First-principles data

amorphous SiO₂ film surface with an areal OH density of 4.1/nm², reaction O-H* + Ir(acac)3 → O-Ir(acac)2* + Hacac (Ir(acac)3 = tris(acetylacetonato)iridium) at a full inhibitor layer of (dimethylamino)trimethylsilane (bound by SiMe3(NMe2) + H* → SiC3H9* + C2H7N; 2.8 per nm²), 1.45 nm² surface unit cell, gas-phase pressure of 10 Pa by transition-state theory on r²SCAN+rVV10 (remark: not checked against measurements; crowded by its periodic images; from a constrained structure, not a true saddle; one patch of a glass that a learned potential made; the slab has a lower form; with estimated vibrations) -> Arrhenius activation energy at 250 °C, relative to the adsorbed state 4.64 eV, base-10 logarithm of the Arrhenius A factor for reaction from the adsorbed precursor state in s⁻¹ at 250 °C 10.5, log k (base 10, k in s⁻¹) for the surface reaction from the adsorbed state at 250 °C -34.2
amorphous Si₃N₄ surface with 4.3 NH₂ nm⁻² and 4.3 NH nm⁻², reaction N-H* + HfCl4 → N-HfCl3* + HCl at a full inhibitor layer of acetylacetone (enol) (bound by Hacac + NH2* → C5H7O2* + NH3; 3.4 per nm²), less one molecule per cell,, 1.16 nm² surface unit cell, gas-phase pressure of 10 Pa by transition-state theory on optB88-vdW//r²SCAN+rVV10 (remark: not checked against measurements; from a constrained structure, not a true saddle; its edge-sharing tetrahedra may be unusually reactive; one patch of a glass that a learned potential made; the slab has a lower form; with estimated vibrations) -> Arrhenius activation energy at 250 °C, relative to the adsorbed state 1.32 eV, log k (base 10, k in s⁻¹) for the surface reaction from the adsorbed state at 250 °C 0.4, log10 of the reaction probability per surface collision at 250 °C -7.4
bare W(110) slab, reaction [C4H10O3P]* + Mo(CO)6 → [C4H10O3P]Mo(CO)5* + CO at a full inhibitor layer of butylphosphonic acid (bound by BuPO3H2 → PC4H10O3* + ½ H2; 5.4 per nm²), less one molecule per cell,, 1.48 nm² surface unit cell, gas-phase pressure of 10 Pa by transition-state theory on r²SCAN+rVV10 (remark: not checked against measurements; a higher saddle may lie on the way; from a constrained structure, not a true saddle; the reference layer relaxed to a lower form; with estimated vibrations) -> Arrhenius activation energy at 250 °C, relative to the adsorbed state 1.85 eV, base-10 logarithm of the Arrhenius A factor for reaction from the adsorbed precursor state in s⁻¹ at 250 °C 10.0, log k (base 10, k in s⁻¹) for the surface reaction from the adsorbed state at 250 °C -7.9, log10 of the rate constant of the reverse reaction in s⁻¹ at 250 °C 12.4, log10 of the reaction probability per surface collision at 250 °C -20.2
bare Ru(0001) slab, reaction HfCpCl3 → C5H4Cl3Hf* + H* (by C-H scission; HfCpCl3 = trichloro(cyclopentadienyl)hafnium) at a full inhibitor layer of butanethiol (bound by BuSH → C4H9S* + ½ H2; 5.7 per nm²), less one molecule per cell,, 1.57 nm² surface unit cell, gas-phase pressure of 10 Pa by transition-state theory on rev-vdW-DF2//r²SCAN+rVV10 (remark: not checked against measurements; an unconfirmed saddle; with estimated vibrations) -> Arrhenius activation energy at 250 °C, relative to the adsorbed state 1.17 eV, log k (base 10, k in s⁻¹) for the surface reaction from the adsorbed state at 250 °C 0.7, log10 of the rate constant of the reverse reaction in s⁻¹ at 250 °C 9.8, log10 of the reaction probability per surface collision at 250 °C -13.7